Calculated properties

compound & symmetry & functional & zero-point correction to Eg excluding lattice expansion [meV] & fixed-cell bandgap shift ΔEg at T = 300 K [meV] \\
\hline
Zn2GeS4 & I-42m & PBEsol's harmonic phonons & -136 & -276 \\